Compound & Symmetry & Case & Functional & Remark & Result \\
\hline
aminated monoclinic HfO2(001), with 3.8 bridging NH2 and 3.8 bridging OH per nm² & - & Cl atom (bonded to Hf of the surface; accepting an H bond from N, accepting an H bond from O) of reacted HCl (split into Cl (on Hf) and H (on O)), coverage 0.95 per nm² & r2SCAN+rVV10 & the surface is metastable, as it has a lower form; other products may be lower & bond length Cl-Hf (to the surface) 2.61 Å; hydrogen-bond length from H to its acceptor (accepted from O) 2.25 Å; hydrogen-bond length from H to its acceptor (accepted from N) 2.40 Å; height above the adsorbate-free surface's top heavy atom 1.2 Å \\
hydroxylated monoclinic ZrO2(-111), with 4.5 bridging OH per nm² & - & Ru atom (bonded to 7 C) of intact adsorbed tricarbonyl(1,3-cyclohexadiene)ruthenium, coverage 0.75 per nm² & HSE06 ΔSCF on r2SCAN+rVV10 geometries & not checked against measurements; less sure for a transition metal in a compound & core-level Ru 3d5/2 binding-energy shift (relative to Ru bonded to 7 C in gaseous Ru(chd)(CO)3) -0.45 eV \\
V_O near the amorphous-Al2O3/ZnO(11-20) interface & - & 3-coordinated site (all Al) in amorphous Al2O3, 2.3 Å away from interface 2 & r2SCAN meta-GGA & one site in one model; a nearby site is lower; a lower state of another sort isn't counted; not converged with the cell's size; a lower structure may be missing; the same calculation in HSE06 missed its lab check & transition level above valence band of ZnO (+2/+1) 0.84 eV \\
amorphous phase of In-Ga-Zn-O with 1:2:1 cation stoichiometry & - & O atom (bonded to 1 In and 2 Ga; 3.81 Å from the defect) at an O vacancy (charge +2; the missing O was bonded to 2 Ga and 1 Zn; nearest metals Zn at 2.1 Å, Ga at 2.3 Å, Ga at 2.9 Å, Ga at 3.0 Å and Zn at 3.7 Å) & r2SCAN meta-GGA & such values missed their lab check; a learned potential made the glass & quadrupole coupling C_Q of ¹⁷O 5.84 MHz; field-gradient asymmetry η 0.15 \\
rock salt PbSe & Fm-3m & point defect Te_Se & r2SCAN+rVV10 & - & Bader charge of the Te atom (defect charge 0) -0.77 e \\
HfO2/SiO2/Si0.5Ge0.5(001) (channel strained to Si) & - & Hf atom (bonded to 5 O at 1.96 to 2.18 Å; 0.7 Å into the amorphous SiO2 from the SiO2/HfO2 interface nearest the channel's upper face) in a stack & HSE06 hybrid DFT & one small model of the interface; the alloy is an ordered stand-in & intrinsic-atomic-orbital (IAO) charge of Hf (ground state) 1.69 e \\
CSi & P63mc & struck C lattice atom, 4H phase, one MD run in a 192-atom cell at 0 K, primary knock-on atom at one of the nonequivalent lattice sites with 4 silicon neighbours, launched with 32.6 eV roughly 3° from [10-10] and 59° from head-on with a bonded atom, its line of flight missing the silicon atom 3.5 Å ahead by 0.7 Å & PBEsol on r2SCAN geometries & not checked against measurements; run without spin, though a magnetic state lies lower & energy stored in the relaxed damage 10.70 eV \\
amorphous phase of In-Ga-Zn-O with 3:2:1 cation stoichiometry & - & In atom (bonded to 5 O; to 6 O without the defect; 3.83 Å from the defect) at an O vacancy (charge 0; the missing O was bonded to 1 In and 2 Ga; nearest metals In at 1.7 Å, Ga at 1.8 Å, Ga at 2.6 Å, Ga at 3.1 Å and In at 3.8 Å) & HSE06 on r2SCAN geometries & such values missed their lab check, which had only other elements; a learned potential made the glass & quadrupole coupling C_Q of ¹¹⁵In -148 MHz \\
the reaction CHCNH2* → CHCNH* + H* on Al/Cu-terminated θ-CuAl2(101) & - & - & harmonic transition-state theory on RPBE//rev-vdW-DF2 & the surface itself rearranges & log10 of the forward rate constant in s⁻¹ (200 °C) -2.4; log10 of the forward rate constant in s⁻¹ (300 °C) 0.1; log10 of the forward rate constant in s⁻¹ (400 °C) 2.0; log10 of the backward rate constant in s⁻¹ (300 °C, per site at unit coverages) 4.0; log10 of the reaction probability per collision from the gas (300 °C) -2.5 \\
H2O2 + AlCl2(NH2)(H2O) → AlCl2(ONH2)(H2O) + H2O (in water) & - & 1 molar in pure water, molecules treated as undissociated, explicit solvent omitted & PBE0-D3(BJ)/SMD//B3LYP-D4 & checked against only a few measurements & Gibbs energy of reaction at 25 °C -93.2 kJ/mol \\
diffusion of F along the Rh(111)–β-Si3N4(0001) coincidence boundary & - & 25:3 supercell match, relative rotation 30°, with the strain (2% and 2%) applied to Si3N4 & RPBE & the same calculation in r2SCAN missed its lab check; an idealized interface & migration barrier of the pair of substitutional F and a vacancy on Rh sites (along [-101]) 2.54 eV; migration barrier of the pair of substitutional F and a vacancy on Rh sites (along [1-21]) 2.54 eV \\
MgO & - & (V_Mg–Ga_Mg) defect complex, charge 0, spin 1/2, about Cs symmetry, nucleus: O with 5 Mg at 2.00 to 2.05 Å, 3.05 Å from the atom with the most spin & PBEsol on HSE06 geometries & HSE06, which gave the structure, may spread the hole too far & isotropic ¹⁷O hyperfine coupling a -2.43 MHz; axial ¹⁷O hyperfine coupling b (A∥ = a + 2b) -10.0 MHz; quadrupole coupling eQVzz/h of ¹⁷O 0.99 MHz; net spin on the atom (in its Voronoi cell) 0.066 electrons \\
Mo & Im-3m & cleavage through a sheet of P on Mo sites in the (100) plane, 2.52 P per nm² or 1 per 4 primitive cells of the plane, neutral cell, cut between atomic planes 1.58 Å apart & RPBE on rescaled r2SCAN geometries & the same calculation in r2SCAN missed its lab check; may be of another magnetic state & change in the relaxed work of separation per P atom (its segregation energy from the crystal to the new surface, negative if it embrittles) -2.05 eV; relative change in the relaxed work of separation (from the pure crystal's) -13.7 % \\
Si2N2O in the amorphous state & - & reaction Si-N + HCl → Si-Cl + H-N of one molecule with one Si-N bond, initial state with the molecule adjacent, representative 1.76 Å bond, attacked Si with 1 O + 3 N neighbours, leaving N with 3 Si neighbours at 134° and 139° to the bond & r2SCAN+rVV10 & a learned potential made the glass & Bader charge of the attacked Si 3.08 e; Bader charge of the leaving N -2.23 e; Bader charge of the molecule's Cl -0.67 e; Bader charge of the transferred H 0.56 e \\
reaction C2H4* → 2 CH2* on Al/Cu-terminated η2-CuAl(001) (axes b < c < a) & - & - & harmonic transition-state theory on r2SCAN+rVV10//rev-vdW-DF2 & the same calculation in rev-vdW-DF2 missed its lab check on barriers; a much lower path may exist & log10 of the forward rate constant in s⁻¹ (200 °C) -10.6; log10 of the forward rate constant in s⁻¹ (300 °C) -6.5; log10 of the forward rate constant in s⁻¹ (400 °C) -3.5; log10 of the backward rate constant in s⁻¹ (300 °C, per site at unit coverages) -2.8; log10 of the reaction probability per collision from the gas (300 °C) -11.5 \\
GeSe in the amorphous state & - & one N2 molecule, at one cell's bottleneck, in a ring of 9 Ge and 6 Se atoms, centred 2.09 Å from the nearest atom of the undisturbed glass, closest contact N to Ge 2.50 Å & rev-vdW-DF2 on r2SCAN+rVV10 geometries & not checked against measurements; a learned potential made the glass; a lower path may be missing; the top is approximate, as no saddle converged & barrier to permeation (highest point of the easiest path through the glass, relative to the free gas) 1.71 eV; barrier to diffusion (highest point of the easiest path through the glass, relative to the lowest site) 1.37 eV \\